Computed values

compound, system, theory, remark, result
reaction BC* → B* + C* on Si-terminated IrSi(011) (axes b < a < c), -, r2SCAN+rVV10//rev-vdW-DF2, not checked against measurements; the surface itself rearranges, energy of reaction with all species adsorbed separately 0.83 eV
splitting of CCCHCCC* into co-products CHCCC* and C2* on the (321) face of molybdenum, -, rev-vdW-DF2, not checked against measurements, energy of reaction with all species adsorbed separately -0.64 eV
Si₃₂P₄O₇₄ supercell representing PSG with Si/P = 8, "reaction P=O + H2O → P(OH)-OH of one molecule with one P=O bond, attack on P at one representative 1.45 Å double bond whose O is attached to 1 P, with P–O distances of 1.45, 1.55, 1.55 and 1.59 Å around the attacked atom", PBE0-D3(BJ) on r2SCAN+rVV10 geometries, the same calculation in r2SCAN+rVV10 missed its lab check on reaction energies; the glass is a bond-switching model, "reaction energy ΔE referenced to the isolated molecule and the bare glass, negative if favorable 0.51 eV"
"Si(100)-(2×1) with two H per dimer, one on each dimer atom", "reaction Ru(dmbd)(CO)3 → Ru(dmbd)(CO)2* + CO (Ru(dmbd)(CO)3 = tricarbonyl(2,3-dimethylbutadiene)ruthenium), supercell area of 1.18 nm²", optB88-vdW//r2SCAN+rVV10, not checked against measurements, "ΔE, separated reactants → adsorbed products 0.15 eV; ΔE_rxn (separated reactants → separated products) 0.39 eV; desorption energy E_des of the gas-phase product 0.24 eV"
reaction cymene* → cyclo[C(CH(CH3)2)CHCHC(CH2)CHCH]* + H* on Ru(0001), cymene: p-cymene, rev-vdW-DF2, not checked against measurements, energy of reaction with all species adsorbed separately -0.58 eV
surface step WOCl₄* + B* → WOCl₃* + BCl* on the (110) face of tungsten, -, r2SCAN+rVV10//rev-vdW-DF2, this method puts whole depositions too far uphill, energy of reaction with all species adsorbed separately -0.52 eV
"stepped silicon (001)-(2×1) surface, rebonded SB edge structure, all other surface sites capped by Cl", "reaction CH3* + H* → CH4(g) (recombinative desorption) at two neighbouring rebonded atoms at a step's foot (Ge-CH3 and Ge-H), surface supercell of 4.73 nm²", HSE06-D3(BJ)//r2SCAN+rVV10 with a ωB97M-V cluster correction, "not checked against measurements; a state with two lone dangling bonds may have a lower, spin-polarized form", "reaction energy to the adsorbed products, before desorption 1.37 eV"
reaction between adsorbed Al(N(CH₃)₂)3 and adsorbed Ta(CH₃)₃Cl₂ yielding Al(N(CH₃)₂)3Cl and Ta(CH₃)₃Cl adsorbates on aluminum-terminated Al₃Ta(110), -, optB88-vdW//rev-vdW-DF2, "this method puts whole depositions too far uphill; an adsorbed state has a lower form, perhaps behind a barrier", energy of reaction with all species adsorbed separately -1.42 eV
the reaction Al(C2H5)3F* → Al(C2H5)3* + F* on Al-terminated RuAl(100), -, r2SCAN+rVV10//rev-vdW-DF2, this method puts whole depositions too far uphill, energy of reaction with all species adsorbed separately 0.05 eV
bond scission of adsorbed CH₃CNHCH that gives CH₃CNHC* and H* on rhodium (111), -, r2SCAN+rVV10//rev-vdW-DF2, not checked against measurements; the slab's lower magnetic state isn't used, energy of reaction with all species adsorbed separately 0.10 eV
methylated amorphous SiO₂ with 2.8 Si-CH₃/nm² and 1.4 OH/nm² (model of SiOCH), "reaction [C4H12NSi]* + Ru(cymene)(chd) → [C4H12NSi]Ru(cymene)* + chd (Ru(cymene)(chd) = (1,3-cyclohexadiene)(p-cymene)ruthenium) at a full inhibitor layer of bis(dimethylamino)dimethylsilane (bound by SiMe2(NMe2)2 + H* → SiC4H12N* + C2H7N; 0.7 per nm²), supercell area of 1.45 nm²", HSE06-D3(BJ)//r2SCAN+rVV10, not checked against measurements; one patch of a glass that a learned potential made; the slab may have a lower form, ΔE_rxn (separated reactants → separated products) 2.13 eV
reaction Ti(NH2)CpCl* → Ti(NH2)(Cp)* + Cl* on N/Ti-terminated TiN(100), -, RPBE//rev-vdW-DF2, this method puts whole depositions too far uphill, energy of reaction with all species adsorbed separately 0.53 eV